Computed values

Crystal, Case, Theory, Remark, Electronic energy change from the separated reactants to transition state 3 (Si-N bond dissociation) [kJ mol⁻¹], ΔE_el(separated reactants → product complex) [kJ mol⁻¹]
"cleavage by aqueous F⁻ of the Si-N bond of Si(NH2)2-NH in the ring Si(NH2)2NH(SiH2NH)3, a cluster model for silicon nitride", "1 M etchant, 3 more waters treated explicitly, associative channel", ωB97M-V/SMD//B3LYP-D4, this method missed its lab check, 9.3, -74.5